DFT results

With PET-OMAD-S (machine-learned potential), we obtain for calcium copper platinum silicide (CaCuPtSi2) (I-4m2, tetragonal) (under biaxial strain of +1.2% in the (001) plane) a volume of 16.6 Å³ per atom.
With DFT-PBEsol, we obtain for YAlH6 (R-3m) a volume of 8.3 Å³ per atom.
Calculations on lanthanum copper aluminum silicide (LaCuAlSi2) (I-4m2, tetragonal) with r2SCAN+SOC yield a volume of 18.1 Å³ per atom.
Calculations on Y3Ru2Au intermetallic (P4/mmm, tetragonal) (under uniaxial strain of -1.5% in the [100] direction) with DFT-PBEsol yield a volume of 19.9 Å³ per atom.
With DFT-PBEsol, we obtain for titanium carbide (Ti2C) (P42/mnm, tetragonal) a volume of 12.9 Å³ per atom.
With DFT-PBEsol, we obtain for In3VNi2Se6 (P-62m) a volume of 21.2 Å³ per atom.
With DFT (r2SCAN), we obtain for KGeSb (R3m, rhombohedral) a volume of 32.1 Å³ per atom.
Calculations on cesium sodium zinc fluoride (Cs2NaZnF6) (Fm-3m, cubic) (P = 4 GPa) with DFT (LDA) yield a volume of 14.3 Å³ per atom.